Computed values

compound & space group & case & method & result & observed \\
\hline
ZrGeO$_{4}$ & I$\bar{4}$m2, no. 119 & - & PBEsol+D3(BJ)-ATM & bulk modulus K 185 GPa & ZrGeO4 (I41/a): bulk modulus 238 GPa \\
MoCSi & I4mm, no. 107 & +1.6% equibiaxial strain in (001) & r2SCAN meta-GGA & DOS near E$_{F}$ (about ±0.2 eV) 0.674 states/eV per atom; average v$_{F}$ 4.364 10⁵ m/s; strain energy per atom 6.399 meV atom⁻¹; ⟨σ$_{∥}$⟩ (tension positive) 3.329 GPa & - \\